With r²SCAN+rVV10, we obtain for the strontium oxychloride(213̄0) surface (P6₃mc, #186) (Cl-terminated, with Cl (out of SrOCl), Cl, a half layer of Sr, Sr, 2 Cl, a half layer of Sr, SrO (out of SrOCl) and Cl beneath, from the bulk band edges) an ionization energy of 6.64 eV.
Calculations on the K₂Mg₂Si₂O₇(101̄0) surface (P3̄1m, #162) (KMg-terminated, with 2 O beneath, from the bulk band edges) with HSE yield an ionization energy of 5.30 eV.
With HSE, we obtain for the Gd₃RuO₇(001) surface (Cmcm, #63) (terminated by a half layer of O, with a half layer of GdRu, a half layer of O and Gd₂O₃ beneath, from the bulk band edges) an ionization energy of 6.25 eV.
Calculations on the (10-11) surface of NiSnF6 (R-3) (ending in half a plane of Ni over F, from the bulk band edges) with r²SCAN+U yield an ionization energy of 9.44 eV.